DFT results

PdIn6 (space group P4/mmm), neutral indium-on-palladium antisite, simulation box of 28 atoms | r²SCAN | average outward breathing displacement of the defect's nearest neighbours: 0.182 angstrom | largest host-atom relaxation distance: 0.187 angstrom
PuIn3 (space group Pm-3m), neutral indium vacancy, simulation box of 32 atoms | GGA-PBEsol | average outward breathing displacement of the defect's nearest neighbours: -0.035 angstrom | largest host-atom relaxation distance: 0.060 angstrom
Ta2NbMo3 (space group P4/mmm), neutral molybdenum-on-tantalum antisite, simulation box of 24 atoms | r²SCAN | average outward breathing displacement of the defect's nearest neighbours: -0.021 angstrom | largest host-atom relaxation distance: 0.022 angstrom
TaRhCu2 (space group I-4m2), neutral copper vacancy (site 1 of 2), simulation box of 36 atoms | r²SCAN | average outward breathing displacement of the defect's nearest neighbours: -0.033 angstrom | largest host-atom relaxation distance: 0.107 angstrom
NbRh2Al (space group P4/mmm), neutral Rh-on-Al antisite, 32-atom cell | r²SCAN | average outward breathing displacement of the defect's nearest neighbours: 0.011 angstrom | largest host-atom relaxation distance: 0.033 angstrom
Fe2Pt2PdNi3 (space group P4mm), neutral Fe vacancy (next to 4 Ni, 4 Pd and 4 Pt), 32-atom cell | GGA-PBEsol | average outward breathing displacement of the defect's nearest neighbours: 0.002 angstrom | largest host-atom relaxation distance: 0.033 angstrom
SrMg7Al5 (space group Cm), neutral magnesium-on-aluminum antisite (12-fold site), simulation box of 26 atoms | r²SCAN | average outward breathing displacement of the defect's nearest neighbours: 0.038 angstrom | largest host-atom relaxation distance: 0.064 angstrom
NbW3S5Te3 (space group P3m1), neutral tellurium vacancy (site 3 of 3), simulation box of 36 atoms | r²SCAN+rVV10 | average outward breathing displacement of the defect's nearest neighbours: 0.130 angstrom | largest host-atom relaxation distance: 0.430 angstrom